Calculated properties

formula; space group; case; theory; remark; result
CsIBr2; #166; -; GGA-PBEsol; -; "second-order elastic constant C13 3.95 GPa; second-order elastic constant C33 23.47 GPa; second-order elastic constant C44 4.77 GPa; isotropic Poisson ratio (VRH) 0.284; speed of sound (longitudinal, polycrystalline) 1.964 km/s; S-wave velocity of the polycrystalline material 1.079 km/s"
Cu4CaP2; #166; O on the P site, substituted fraction x = 1/8; MACE-MPA-0 (machine-learned potential); -; substitution energy -1.19 eV
NiCoSi; #62; (110)-oriented surface, slab thickness = 5.9 Å; HSE03; -; theoretical energy gap 0.00 eV
Sn3ScMg2; -; (100) thin film, approximately 9 Å in thickness, {110}-oriented in the parent tetragonal frame, indium in place of the outermost magnesium; HISS; -; electronic DOS in a window of about ±0.2 eV centered on the Fermi energy 0.453 states/eV per atom
PdRb2O2; #71; (010)-oriented surface, slab thickness = 12.3 Å; r2SCAN+D3(BJ)-ATM; -; surface energy 0.95 J/m2
Hf3Ge2; #127; Ti on the Ge site, substituted fraction x = 1/12; HSE; -; substitution energy 2.84 eV
ordered Mg0.5Cd0.25Hg0.25Te; #156; Bi on the Hg site, substituted fraction x = 1/4; r2SCAN+D3(BJ); doubtful: the moment doesn't fit the electron count, so bands are partly filled on this k-mesh; "total magnetization of the cell 0.778 μ_B; maximum spin magnetic moment on a single atom 0.322 μ_B"
Sn3Pb4S7; #44; neutral S-on-Pb antisite (site 3 of 4), simulation box of 28 atoms; r²SCAN; -; "average nearest-neighbor outward relaxation at the defect site 0.086 Å; largest host-atom relaxation distance 0.319 Å"
W4Hf5; #139; -; OFR2; -; theoretical energy gap 0.00 eV
Sn2ZnBeAs4; #82; (100)-oriented surface, slab thickness = 8.6 Å; HSE; -; theoretical energy gap 1.19 eV
Cu2SiSe3; #9; (010)-oriented surface, slab thickness = 17.4 Å; r²SCAN; -; ionization energy 5.19 eV
TaBa2As3; #63; -; HSE; doubtful: it includes the strain energy of another functional's geometry; enthalpy of formation -1.06 eV/atom
L12 Ir3Ti; #221; (311)-oriented surface, slab thickness = 4.6 Å; r2SCAN+SOC; doubtful: it includes the strain energy of another functional's geometry; surface energy 3.23 J/m2
ordered Sc2CS0.5Se0.5; #187; -; r²SCAN; -; volume per atom 15.9 Å^3/atom
AlCuRh2; #123; neutral Al-on-Rh antisite, simulation box of 32 atoms; GGA-PBEsol; -; electronic DOS in a window of about ±0.4 eV centered on the Fermi energy 0.683 states/eV per atom
In2Pt3; #194; -; HSE; -; electronic DOS in a window of about ±0.4 eV centered on the Fermi energy 0.165 states/eV per atom
Sn5In4; #12; (010)-oriented surface, slab thickness = 4.8 Å; HSEsol; -; electronic DOS in a window of about ±0.2 eV centered on the Fermi energy 0.370 states/eV per atom
GaZn3Au4Sr2; #115; -; r²SCAN; -; electronic DOS in a window of about ±0.4 eV centered on the Fermi energy 0.396 states/eV per atom
PtNi4U; #160; -; GGA-PBEsol; -; volume per atom 13.5 Å^3/atom
In2Ba3O4S2; #139; neutral S monovacancy, simulation box of 33 atoms; DFT-LDA; -; theoretical energy of the lowest unoccupied state relative to the highest occupied state 0.000 eV
SnTiBa2O6; #225; neutral Sn interstitial, 30-atom simulation cell, with respect to the elemental phases; MACE-MPA-0 (machine-learned potential); -; energy of formation 8.28 eV
ordered Sn0.5Ge0.5; #51; (001)-oriented surface, H-terminated 12.3 Å slab; DFT-LDA; -; conduction band minimum below the vacuum level 4.42 eV
MoLa2O6; #142; Pt on the Mo site, substituted fraction x = 1/4; GGA-PBEsol; -; "total magnetization of the cell 2 μ_B; maximum spin magnetic moment on a single atom 0.552 μ_B"
Ti3Se4; #176; Ir on the Ti site, substituted fraction x = 1/12; GFN1-xTB (tight binding); -; electronic DOS in a window of about ±0.4 eV centered on the Fermi energy 2.617 states/eV per atom